cubic CsHgCl3 by DFT (LDA) (remark: doubtful) => aggregate compressional wave velocity VP 3.469 km/s, polycrystalline shear wave velocity 1.712 km/s, θD from elastic constants 187.5 K